Computed values

Task: estimate the r2SCAN meta-GGA result for Hg4SrBiAs in R3m (1 + 1 superlattice).
Answer: density 9.952 g/cm³, mean distance to the nearest neighbour 3.020 Å, lattice constant a 5.160 Å, lattice constant c 25.48 Å, mean distance from As to its 11 nearest neighbours 3.240 Å and mean distance from Bi to its 11 nearest neighbours 3.380 Å